DFT results

K4SnPbSe2Te2 [Pm] was studied in r2SCAN meta-GGA (remark: without LO-TO splitting), where its top zone-centre optical mode equals 219 cm-1. Within PET-MAD-S 1.6 (machine-learned potential), intermetallic ZrIrIn5 [P4/mmm] (remark: without LO-TO splitting) is found to have a top zone-centre optical mode of 182 cm-1. ordered Hg0.25Zn0.75S0.25Te0.75 [P3m1] ((10-10) biaxial strain, ε = +1.6%) was studied in GAM (remark: without LO-TO splitting), where its top zone-centre optical mode equals 265 cm-1. Within GGA-PBEsol, SrAg2SiS3Se [P1] (remark: without LO-TO splitting) is found to have a top zone-centre optical mode of 505 cm-1. Within GGA-PBEsol, ScCuSe2 (scandium copper selenide) [P-3m1] (remark: without LO-TO splitting) is found to have a top zone-centre optical mode of 276 cm-1. NaBVO4 [I-4] was studied in r2SCAN meta-GGA (remark: without LO-TO splitting), where its top zone-centre optical mode equals 960 cm-1. Within rVV10, ZrMo2O8 (zirconium molybdenum oxide) [C2/m] (applied [100]–[010] shear of +1.12%) (remark: without LO-TO splitting) is found to have a top zone-centre optical mode of 955 cm-1. Within r2SCAN meta-GGA, CdAlSbSe [R3m] ((0001) biaxial strain, ε = -3%) (remark: without LO-TO splitting) is found to have a top zone-centre optical mode of 352 cm-1. Within GGA-PBEsol, CdZn5S5Se [P3m1] (remark: without LO-TO splitting) is found to have a top zone-centre optical mode of 342 cm-1. ZrNbV4 [F-43m] (+0.5% uniaxial strain along [111]) was studied in r2SCAN meta-GGA (remark: without LO-TO splitting), where its top zone-centre optical mode equals 286 cm-1. ordered In0.5Ga0.5S0.5Te0.5 [P-3m1] ((0001) biaxial strain, ε = -1.5%) was studied in BEEF-vdW (remark: without LO-TO splitting), where its top zone-centre optical mode equals 266 cm-1. Within HSE06 hybrid DFT, Ti3Pt4 [I4/mmm] (remark: without LO-TO splitting) is found to have a top zone-centre optical mode of 290 cm-1.